[PBEsol] CsKMgSe2 (#115), in the unit cell of CsKMgTe2: lowest optical phonon frequency at Γ (imaginary shown as negative) = -76.81 cm-1
[MEAM (force field)] Fe7Ni (#187): lowest optical phonon frequency at Γ (imaginary shown as negative) = 45.96 cm-1